{"formula": "Se7Sn5", "sg": "P21/m", "xc": "DD-r2SCANH with spin-orbit coupling", "theoretical energy gap [eV]": 1.26}